{"compound": "CHCHCCH adsorbed on the Rh(100) surface", "method": "optB88-vdW//rev-vdW-DF2", "remark": "the same calculation in rev-vdW-DF2 missed its lab check", "ΔE_form (ref. CH4(g) and H2(g)) [eV]": 3.29}
{"compound": "OOH adsorbed on Ru(0001) precovered with 2.9 CH2CHCH2 per nm²", "system": "1.02 nm² cell", "method": "rev-vdW-DF2", "remark": "this method missed its lab check on clean surfaces; an adsorbed state may be short-lived", "ΔE_form (ref. H2O(g) and H2(g)) [eV]": 2.92}
{"compound": "Mo_Si substitutional defect near the interface of amorphous SiO2 on 1L MoS2", "system": "5.3 Å into the amorphous SiO2 from interface 2, at a site bonded to 4 O, Fermi level at the VBM of monolayer MoS2, against bcc Mo and Si", "method": "HISS", "remark": "one site in one model; a hybrid's energy for a metal is a doubtful reference; not checked against measurements", "E_form(q = +1) [eV]": 4.46, "E_form(q = 0) [eV]": 4.95}
{"compound": "vacant Si site near the interface between a SiO2 overlayer and Si0.75Ge0.25(110) constrained to the in-plane lattice of Si", "system": "8.7 Å into the Si0.75Ge0.25 from interface 1, at a site bonded to 4 Si, Fermi level at the VBM of Si0.75Ge0.25, against Si", "method": "r²SCAN", "remark": "one site in one model; a nearby site is lower; a lower state of another sort isn't counted; not converged with the cell's size; not checked against measurements", "E_form(q = +1) [eV]": 4.14}
{"compound": "O vacancy near the interface of amorphous Al2O3 on bixbyite In2O3(001)", "system": "1.1 Å into the amorphous Al2O3 from interface 2, at a site bonded to 3 Al + 1 In, Fermi level at the VBM of bixbyite In2O3, against O2 molecules", "method": "r²SCAN", "remark": "one site in one model; a nearby site is lower; a lower state of another sort isn't counted; not converged with the cell's size; a lower structure may be missing; not checked against measurements", "E_form(q = +2) [eV]": -0.46}
{"compound": "O interstitial near the interface between Al2O3 and Ga-terminated GaAs(001)", "system": "1.0 Å into the amorphous Al2O3 from interface 2, the lower cation-terminated (001) face of GaAs against Al2O3, bonded to 1 Al + 2 Ga at charge +2, bonded to 1 Al + 2 Ga at charge -2, Fermi level at the VBM of GaAs, against O2 molecules", "method": "HSE", "remark": "one site in one model; includes a wider rearrangement of the stack; the defect moves or rebonds away from this site; not converged with the cell's size; not checked against measurements", "E_form(q = 0) [eV]": -1.68}
{"compound": "near-interface Ge vacancy in SiO2/Ge(001)", "system": "7.7 Å inside the Ge as measured from interface 1, site with 4 bonds to Ge, EF = 0 (VBM of Ge), relative to elemental Ge", "method": "r²SCAN", "remark": "one site in one model; not checked against measurements", "E_form(q = -4) [eV]": 4.10}
{"compound": "atomic O adsorbed on Ir(111) precovered with 1.9 (Cp) per nm²", "system": "1.61 nm² cell", "method": "r2SCAN+rVV10//rev-vdW-DF2", "remark": "the same calculation in rev-vdW-DF2 missed its lab check on clean surfaces; the layer has a lower arrangement that the search missed", "ΔE_form (ref. H2O(g) and H2(g)) [eV]": 0.41}